| Formula | Space group | Case | Method | Calculated E_gap [eV] |
|---|---|---|---|---|
| Cd2GeSiP4 | I-4, #82 | with the lattice vectors of Pb2GeSiP4 | DFT-PBEsol | 0.0 |
| Ga2Al2NAs3 | P-4m2, #115 | - | N12-SX | 1.3 |
| AuIn2SnBi | P3m1, #156 | (0001) plane strained biaxially by +3%, remaining dimensions unchanged | hybrid DFT (HSE06) | 0.0 |
| C6FI2N3O6 | C2 | at 0.5 GPa | HSE06+D3 | 3.0 |
| Cd2Al2Te5 | P-3m1, #164 | - | HSE12s | 0.6 |
| Pb3MnBi2O9 | P-3m1, #164 | with the lattice vectors of Ba3MnBi2O9 | DFT (r2SCAN) | 0.0 |
| BeHgGe2As4 | I-42m | - | rSCAN | 0.0 |
| NbWPtCu | Pmm2, #25 | pressure: 16 GPa | optB88-vdW | 0.0 |
| TiCoNiZn | F-43m, #216 | - | DFT (LDA) | 0.0 |
| Zr2S3Se | Fmm2, #42 | pressure: 16 GPa | OFR2 | 0.0 |
| Zn3SSeTe | Imm2, #44 | - | hybrid DFT (HSE06) | 1.9 |
| KNaPH | P3m1, #156 | +3% [11-20] uniaxial strain | HSEsol | 1.7 |